Calculated properties

Crystal, Space group, System, Functional, Remark, Result
Ru_1 on Au(111), -, -, r2SCAN+rVV10, this method missed its lab check on barriers, hopping diffusion barrier in the easiest direction 0.086 eV
gas-phase dissociation InMe(OtBu)⁺ → In(OtBu) + CH3⁺, -, -, ωB97M-V//ωB97X-D3(BJ), not checked against measurements, dissociation energy at 0 K 4.12 eV
"tetragonal (P42/nmc) ZrO2 with Y on 6.25% of the cation sites, Ga on 6.25% of the cation sites and compensating vacancies on 3.12% of the O sites", -, "stress-free, one quasi-random Zr28Y2Ga2O62 cell", r2SCAN+rVV10, not checked against measurements, computed band gap (counting any defect levels) 4.4 eV
reaction 5 MoO2Br2(g) + 8 SiCl4(g) + 21 H2(g) → Mo5Si3(s) + 5 SiBr2Cl2(g) + 22 HCl(g) + 10 H2O(g), -, -, CCSD(T) with measured sublimation enthalpies and rev-vdW-DF2's formation energy of the solid, -, reaction enthalpy at 298 K 3.48 eV
amorphous InGaZnO4 generated with a cooling rate of 270 K/ps, -, "O atom (bonded to 1 In, 1 Ga and 1 Zn at 1.88 to 2.11 Å), defect-free, quenched sample 7", r2SCAN with semicore states, such values missed their lab check; a learned potential made the glass, quadrupole coupling C_Q of ¹⁷O 5.73 MHz
ordered Mg0.75Hg0.25, "P63/mmc, No. 194", r2SCAN structure, r2SCAN + SOC, -, mean Fermi velocity 8.44 ×10⁵ m/s
hydroxylated wurtzite ZnO(0001) slab carrying 5.6 bridging OH groups per square nanometer, -, "band of the bend of OH bonded to three Zn (mixed with the bend of OH bonded to Mo and Zn; the lower in wavenumber of 2 such; one mode per cell) at the reacting site after the step O-H* + MoO2Cl2 → O-MoO2Cl* + HCl, 1.1 nm² cell", r2SCAN+rVV10, not checked against measurements; the slab has an unscreened polarization field; the product may have lower forms, "infrared intensity (per cell, field normal to the surface) 2.6 km/mol"
gas-phase reaction W(OiPr)5 → WH(OiPr)4 + Me2CO, -, -, transition-state theory on ωB97M(2)//PBE0-D3(BJ), not checked against measurements; the saddle lies below the separated products, log10 of the high-pressure rate constant in s⁻¹ (200 °C) -4.7; log10 of the high-pressure rate constant in s⁻¹ (300 °C) -1.6; log10 of the high-pressure rate constant in s⁻¹ (400 °C) 0.7
aqueous cleavage of the Si-O bond of Si(OH)2-O in the ring Si(OH)2O(SiH2O)4 (a cluster model of SiO2) by water (helped by H3PO4), -, "3 further explicit waters, etchant at 1 mol/L, associative path", PBE0-D3(BJ)/SMD//B3LYP-D4, this method missed its lab check, "Gibbs energy barrier at 25 °C (largest rise from the reactants or any minimum reached first) 86.9 kJ/mol; log10 of the Eyring rate per bond in s⁻¹ (25 °C, 1 mol/L of etchant) -2.4"
Br atom loss from gas-phase CrOBr2⁻ to give CrOBr⁻, -, -, ωB97M-V//ωB97X-D3(BJ), "not checked against measurements; unsure, as CCSD(T) disagrees", dissociation energy at 0 K 3.99 eV
4H-silicon carbide, -, "V_C–V_C complex, 4H polytype, charge -1, spin 1/2, on the quasi-cubic site of C and the quasi-cubic site of C, about C1 symmetry, nucleus: C with 4 Si at 1.88 Å, 1.88 Å from the atom with the most spin", r2SCAN on HSE06 geometries, -, net spin on the atom (in its Voronoi cell) 0.032 electrons
gaseous SnHMe, -, name: hydrido(methyl)tin, binary-encounter-Bethe (BEB) theory on Hartree-Fock orbitals with an ωB97M-V threshold, not checked against measurements, total electron-impact ionization cross section at 70 eV 8.10 Å²; total electron-impact ionization cross section at 100 eV 7.44 Å²; total electron-impact ionization cross section at 200 eV 5.44 Å²; total electron-impact ionization cross section at 500 eV 3.00 Å²; total electron-impact ionization cross section at 1000 eV 1.77 Å²
a-SiO2 with 4.1 F/nm², -, "ligand transfer F* + AlCl(CH3)2 → Cl* + AlF(CH3)2, which hands Cl to a top Si atom (originally bonded to 3 O and 1 F), 1.45 nm² cell", r2SCAN+rVV10, not checked against measurements; one patch of a glass that a learned potential made, adsorption energy before reaction (negative if bound) -0.80 eV; reaction energy (from the separated reactants to the separated products) 0.36 eV
HN(CH3)2 on the Si-terminated C49-TiSi2(021) surface (a < c < b), -, -, detailed balance with unit sticking on r2SCAN+rVV10//rev-vdW-DF2, the same calculation in rev-vdW-DF2 missed its lab check on binding energies, log10 of the desorption rate constant in s⁻¹ (200 °C) 4.7; log10 of the desorption rate constant in s⁻¹ (300 °C) 6.8; log10 of the desorption rate constant in s⁻¹ (400 °C) 8.2
hydrogenated a-SiC containing 42 atom % H (Si40C44H60 supercell), -, "reaction Si-Si + H2O → Si-OH + H-Si of one molecule with one Si-Si bond, mean over 3 typical bonds", PBE0-D3(BJ) on r2SCAN+rVV10 geometries, "barely checked against measurements; the glass is a bond-switching model; probably about 0.2 eV too low, to judge by coupled cluster on molecules; many such bonds gave no path", transition-state energy (relative to the free gas and the empty glass) 2.68 eV; activation barrier (from the molecule's lowest state beside the bond) 2.92 eV
amorphous In-Ga-Zn-O (In:Ga:Zn = 2:1:2), -, "Zn atom (neighbours O at 1.94, 1.95 and 1.96 Å; H at 1.69 Å; nearest metal In at 2.90 Å; 1.69 Å from the defect) at an O vacancy holding one H (charge +1; as H on metal; the missing O was bonded to 3 In and 1 Zn; nearest metals Zn at 1.8 Å, In at 2.2 Å, In at 2.4 Å, In at 2.6 Å and In at 3.2 Å)", LAK ΔSCF on r2SCAN geometries, "not checked against measurements; a learned potential made the glass; without the cell's charged background, about 0.2 eV higher per unit of positive charge", core-level Zn 2p binding-energy shift (relative to its element's mean in the defect-free film) 0.02 eV